| Formula | Symmetry | Theory | Result |
|---|---|---|---|
| CuAl2O4 | Cm | r²SCAN | rms displacement along one axis at 298 K (Cu) 0.076 Å; rms displacement along one axis at 298 K (Al) 0.063 Å; rms displacement along one axis at 298 K (O) 0.069 Å |
| Na2CoH2P2O6 | P212121 | r2SCAN+U | rms displacement along one axis at 298 K (Na) 0.138 Å; rms displacement along one axis at 298 K (Co) 0.087 Å; rms displacement along one axis at 298 K (H) 0.161 Å; rms displacement along one axis at 298 K (P) 0.085 Å; rms displacement along one axis at 298 K (O) 0.121 Å |
| YMgNi4 | F-43m | r²SCAN | rms displacement along one axis at 298 K (Y) 0.075 Å; rms displacement along one axis at 298 K (Mg) 0.091 Å; rms displacement along one axis at 298 K (Ni) 0.076 Å |
| wurtsalt ZrZnN2 | P3m1 | r²SCAN | rms displacement along one axis at 298 K (Zn) 0.084 Å; rms displacement along one axis at 298 K (Zr) 0.064 Å; rms displacement along one axis at 298 K (N) 0.066 Å |
| SnAuLa | P63mc | r²SCAN | rms displacement along one axis at 298 K (La) 0.098 Å; rms displacement along one axis at 298 K (Au) 0.141 Å; rms displacement along one axis at 298 K (Sn) 0.096 Å |
| 3R-RhCuO2 | - | r²SCAN | rms displacement along one axis at 298 K (Cu) 0.107 Å; rms displacement along one axis at 298 K (Rh) 0.059 Å; rms displacement along one axis at 298 K (O) 0.072 Å |
| CrCoNiO4 | P4122 | r2SCAN+U | rms displacement along one axis at 298 K (Ni) 0.064 Å; rms displacement along one axis at 298 K (Co) 0.068 Å; rms displacement along one axis at 298 K (Cr) 0.060 Å; rms displacement along one axis at 298 K (O) 0.071 Å |
| AuK3Se2 | R-3c | r2SCAN+rVV10 | rms displacement along one axis at 298 K (K) 0.166 Å; rms displacement along one axis at 298 K (Au) 0.145 Å; rms displacement along one axis at 298 K (Se) 0.152 Å |
| Sc2CoO4 | Fd-3m | r2SCAN+U | rms displacement along one axis at 298 K (Co) 0.072 Å; rms displacement along one axis at 298 K (Sc) 0.068 Å; rms displacement along one axis at 298 K (O) 0.071 Å |
| triclinic ruthenium tetraphosphide | - | r²SCAN | rms displacement along one axis at 298 K (Ru) 0.050 Å; rms displacement along one axis at 298 K (P) 0.060 Å |
| YTiGe | I4/mmm | r²SCAN | rms displacement along one axis at 298 K (Y) 0.075 Å; rms displacement along one axis at 298 K (Ti) 0.081 Å; rms displacement along one axis at 298 K (Ge) 0.076 Å |
| PdRb3H5 | P4/mbm | r²SCAN | rms displacement along one axis at 298 K (Rb) 0.191 Å; rms displacement along one axis at 298 K (Pd) 0.145 Å; rms displacement along one axis at 298 K (H) 0.239 Å |
| Pd3B | Pnma | r²SCAN | rms displacement along one axis at 298 K (Pd) 0.076 Å; rms displacement along one axis at 298 K (B) 0.095 Å |
| Ca2Sr2As2O | I4/mmm | r2SCAN+rVV10 | rms displacement along one axis at 298 K (Sr) 0.098 Å; rms displacement along one axis at 298 K (Ca) 0.091 Å; rms displacement along one axis at 298 K (As) 0.087 Å; rms displacement along one axis at 298 K (O) 0.091 Å |
| BaB2C2 | I4/mcm | r²SCAN | rms displacement along one axis at 298 K (Ba) 0.082 Å; rms displacement along one axis at 298 K (B) 0.069 Å; rms displacement along one axis at 298 K (C) 0.076 Å |
| LaCuMgSe3 | P21/m | r²SCAN | rms displacement along one axis at 298 K (La) 0.092 Å; rms displacement along one axis at 298 K (Cu) 0.118 Å; rms displacement along one axis at 298 K (Mg) 0.113 Å; rms displacement along one axis at 298 K (Se) 0.095 Å |
| RhMnBaO6 | P312 | r²SCAN | rms displacement along one axis at 298 K (Ba) 0.098 Å; rms displacement along one axis at 298 K (Mn) 0.075 Å; rms displacement along one axis at 298 K (Rh) 0.071 Å; rms displacement along one axis at 298 K (O) 0.099 Å |
| AuKS | Cmcm | r2SCAN+rVV10 | rms displacement along one axis at 298 K (K) 0.169 Å; rms displacement along one axis at 298 K (Au) 0.147 Å; rms displacement along one axis at 298 K (S) 0.160 Å |
| SnCdYb | P-62m | r²SCAN | rms displacement along one axis at 298 K (Yb) 0.106 Å; rms displacement along one axis at 298 K (Cd) 0.118 Å; rms displacement along one axis at 298 K (Sn) 0.099 Å |
| Bi2LuO4Br | P4/mmm | r²SCAN | rms displacement along one axis at 298 K (Lu) 0.077 Å; rms displacement along one axis at 298 K (Bi) 0.074 Å; rms displacement along one axis at 298 K (O) 0.085 Å; rms displacement along one axis at 298 K (Br) 0.119 Å |
| RhMg2 | I4/mmm | r²SCAN | rms displacement along one axis at 298 K (Mg) 0.094 Å; rms displacement along one axis at 298 K (Rh) 0.089 Å |
| LaAlP2O8 | P-3 | r²SCAN | rms displacement along one axis at 298 K (La) 0.094 Å; rms displacement along one axis at 298 K (Al) 0.064 Å; rms displacement along one axis at 298 K (P) 0.062 Å; rms displacement along one axis at 298 K (O) 0.089 Å |
| PtGaO4 | I41md | r²SCAN | rms displacement along one axis at 298 K (Pt) 0.046 Å; rms displacement along one axis at 298 K (Ga) 0.062 Å; rms displacement along one axis at 298 K (O) 0.070 Å |
| AlMo2TiC2 | P63/mmc | r²SCAN | rms displacement along one axis at 298 K (Ti) 0.051 Å; rms displacement along one axis at 298 K (Mo) 0.052 Å; rms displacement along one axis at 298 K (Al) 0.077 Å; rms displacement along one axis at 298 K (C) 0.058 Å |